Computed values

DFT (r2SCAN) run on Hf₈Ni₄As₃P [Cm, monoclinic], +1.5% equibiaxial strain in (001), other strain components zero finished: D(E) averaged from about 0.4 eV below to about 0.4 eV above EF = 0.607 states/eV per atom, strain energy per atom = 9.285 meV per atom, average in-plane normal stress (+ tensile, − compressive) = 5.614 GPa
DFT-PBEsol run on MoCu₈ [I4/mmm, tetragonal] finished: V/N = 12 Å³/atom